DFT results

| Crystal | Symmetry | System | Theory | Remark | Result |
|---|---|---|---|---|---|
| HgSe | Pnma | neutral Hg interstitial, 32-atom cell | rVV10 | - | calculated HOMO-LUMO energy gap ΔEHL 0.000 eV |
| KNaGdTaO5 | P4/nmm, no. 129 | chlorine replacing oxygen (6-fold site), 1-in-20 replacement | r2SCAN0 | - | calculated HOMO-LUMO energy gap ΔEHL 2.805 eV; cell spin magnetic moment 27 μB; largest local spin magnetic moment μ_spin 6.972 μB |
| InGa3N2As2 | R3m, no. 160 | - | HISS | - | calculated HOMO-LUMO energy gap ΔEHL 0.000 eV |
| Tl2Cr2PbO8 | R-3m, no. 166 | cobalt replacing chromium, 1-in-4 replacement | DFT-HSE06 | - | calculated HOMO-LUMO energy gap ΔEHL 0.000 eV |
| Cs2PtCl4 | P4/mmm, no. 123 | gallium replacing platinum, 1-in-4 replacement | DD-RSH-CAM | - | calculated HOMO-LUMO energy gap ΔEHL 3.218 eV; cell spin magnetic moment 1 μB; largest local spin magnetic moment μ_spin 0.343 μB |
| rock-salt PbSe | Fm-3m | Rh substituting for Pb, 1 in 16 | DFT-HSE06 | - | calculated HOMO-LUMO energy gap ΔEHL 0.000 eV; cell spin magnetic moment 0.995 μB; largest local spin magnetic moment μ_spin 0.721 μB |
| BaH2Cu3V2O10 | C2/m, no. 12 | neutral vanadium on the copper site (2-fold site), supercell size: 36 atoms | DFT-HSE06 | not the ground state | calculated HOMO-LUMO energy gap ΔEHL 0.000 eV; cell spin magnetic moment 6 μB |
| ordered Sc0.625Al0.375N | R-3m, no. 166 | arsenic replacing nitrogen (site 3 of 4), doped with 12.5% arsenic | DFT-HSE06 | - | calculated HOMO-LUMO energy gap ΔEHL 0.000 eV |
| MgCdHg3S5 | R3m, no. 160 | selenium replacing sulfur (next to 1 Cd and 3 Hg), 1-in-20 replacement | DFT-PBEsol | - | calculated HOMO-LUMO energy gap ΔEHL 0.080 eV |
| MgAc2NiO6 | Fm-3m, no. 225 | nitrogen replacing oxygen, 1-in-24 replacement | DFT-r2SCAN | - | calculated HOMO-LUMO energy gap ΔEHL 0.000 eV |
| In2Ga2PAs3 | Pm, no. 6 | nitrogen replacing arsenic (site 6 of 6), 1-in-12 replacement | r2SCAN+rVV10 | - | calculated HOMO-LUMO energy gap ΔEHL 0.000 eV |
| Sr2CaIn2As4 | P-1, no. 2 | neutral indium on the arsenic site (next to 1 Ca, 3 In and 3 Sr), supercell size: 36 atoms | DFT-PBEsol | - | calculated HOMO-LUMO energy gap ΔEHL 0.000 eV |
| Cd2Hg2SeTe3 | P-4m2, no. 115 | silver replacing mercury, 1-in-8 replacement | optB88-vdW | - | calculated HOMO-LUMO energy gap ΔEHL 0.000 eV |
| FeTi2O5 | Cmcm, no. 63 | - | DFT-HSE06 | - | calculated HOMO-LUMO energy gap ΔEHL 1.739 eV; largest local spin magnetic moment μ_spin 3.532 μB |
| Nb2RuSi2 | C2/m, no. 12 | neutral vacant niobium site, supercell size: 30 atoms | DFT-HSE06 | - | calculated HOMO-LUMO energy gap ΔEHL 0.000 eV |
| FeGe3 | P-1, no. 2 | neutral vacant germanium site (site 3 of 3), supercell size: 32 atoms | DFT-HSE06 | - | calculated HOMO-LUMO energy gap ΔEHL 0.000 eV |